Simulation summary

Q: What does r2SCAN give for Hf3NPt2Ti (Immm)?
A: The imaginary dielectric function ε_2 (interband only) at 0.5 eV is 25, the imaginary dielectric function ε_2 (interband only) at 0.75 eV is 33, the imaginary dielectric function ε_2 (interband only) at 1 eV is 34, the imaginary dielectric function ε_2 (interband only) at 1.25 eV is 34, the imaginary dielectric function ε_2 (interband only) at 1.5 eV is 26 and the imaginary dielectric function ε_2 (interband only) at 2 eV is 20.

Q: What does r2SCAN give for CuGaRhZn (Pmmm)?
A: The imaginary dielectric function ε_2 (interband only) at 3 eV is 11 and the imaginary dielectric function ε_2 (interband only) at 5 eV is 11.

Task: estimate the r2SCAN result for Hf2C (Pnma).
Answer: imaginary dielectric function ε_2 (interband only) at 3 eV 9.1 and imaginary dielectric function ε_2 (interband only) at 5 eV 8.6

Q: What does r2SCAN give for Ag7Ga2Sn2Zn (Cmmm)?
A: The imaginary dielectric function ε_2 (interband only) at 3 eV is 7.3 and the imaginary dielectric function ε_2 (interband only) at 5 eV is 4.0.

Task: estimate the r2SCAN result for Ag5AuIn2 (Pbam).
Answer: imaginary dielectric function ε_2 (interband only) at 0.5 eV 66, imaginary dielectric function ε_2 (interband only) at 0.75 eV 27, imaginary dielectric function ε_2 (interband only) at 1 eV 21, imaginary dielectric function ε_2 (interband only) at 1.25 eV 18, imaginary dielectric function ε_2 (interband only) at 1.5 eV 18 and imaginary dielectric function ε_2 (interband only) at 2 eV 8.2

Task: estimate the r2SCAN result for CaHfN4Zr2 (Imma).
Answer: imaginary dielectric function ε_2 (interband only) at 3 eV 2.5 and imaginary dielectric function ε_2 (interband only) at 5 eV 4.1

Q: What does r2SCAN give for CaIrPdY (F-43m)?
A: The imaginary dielectric function ε_2 (interband only) at 3 eV is 6.9 and the imaginary dielectric function ε_2 (interband only) at 5 eV is 8.7.

Task: estimate the r2SCAN result for BaCu2GeSn (P4/nmm).
Answer: imaginary dielectric function ε_2 (interband only) at 3 eV 13 and imaginary dielectric function ε_2 (interband only) at 5 eV 6.4

Task: estimate the r2SCAN+rVV10 result for Ba2CaSb4Sn2 (C2/m).
Answer: imaginary dielectric function ε_2 (interband only) at 0.5 eV 31, imaginary dielectric function ε_2 (interband only) at 0.75 eV 29, imaginary dielectric function ε_2 (interband only) at 1 eV 20, imaginary dielectric function ε_2 (interband only) at 1.25 eV 14, imaginary dielectric function ε_2 (interband only) at 1.5 eV 11 and imaginary dielectric function ε_2 (interband only) at 2 eV 12

Q: What does r2SCAN give for LaNi2Ti2 (I4/mmm)?
A: The imaginary dielectric function ε_2 (interband only) at 3 eV is 14 and the imaginary dielectric function ε_2 (interband only) at 5 eV is 9.3.

Task: estimate the r2SCAN result for YCu2P2 (P-3m1).
Answer: imaginary dielectric function ε_2 (interband only) at 3 eV 8.0 and imaginary dielectric function ε_2 (interband only) at 5 eV 8.8

Task: estimate the r2SCAN result for La2Mg4IrPt (Amm2).
Answer: imaginary dielectric function ε_2 (interband only) at 0.5 eV 62, imaginary dielectric function ε_2 (interband only) at 0.75 eV 45, imaginary dielectric function ε_2 (interband only) at 1 eV 27, imaginary dielectric function ε_2 (interband only) at 1.25 eV 22, imaginary dielectric function ε_2 (interband only) at 1.5 eV 21 and imaginary dielectric function ε_2 (interband only) at 2 eV 19

Task: estimate the r2SCAN result for As4La3Pd7 (C2/m).
Answer: imaginary dielectric function ε_2 (interband only) at 0.5 eV 41, imaginary dielectric function ε_2 (interband only) at 0.75 eV 27, imaginary dielectric function ε_2 (interband only) at 1 eV 25, imaginary dielectric function ε_2 (interband only) at 1.25 eV 21, imaginary dielectric function ε_2 (interband only) at 1.5 eV 17 and imaginary dielectric function ε_2 (interband only) at 2 eV 17

Q: What does r2SCAN give for ordered Mg0.5Zn0.5Pd (P4/mmm)?
A: The imaginary dielectric function ε_2 (interband only) at 3 eV is 7.8 and the imaginary dielectric function ε_2 (interband only) at 5 eV is 5.7.

Q: What does r2SCAN give for In3SrZn (Cmcm)?
A: The imaginary dielectric function ε_2 (interband only) at 0.5 eV is 27, the imaginary dielectric function ε_2 (interband only) at 0.75 eV is 23, the imaginary dielectric function ε_2 (interband only) at 1 eV is 19, the imaginary dielectric function ε_2 (interband only) at 1.25 eV is 24, the imaginary dielectric function ε_2 (interband only) at 1.5 eV is 35 and the imaginary dielectric function ε_2 (interband only) at 2 eV is 23.

Task: estimate the r2SCAN result for AlZn (R-3m).
Answer: imaginary dielectric function ε_2 (interband only) at 3 eV 11 and imaginary dielectric function ε_2 (interband only) at 5 eV 1.5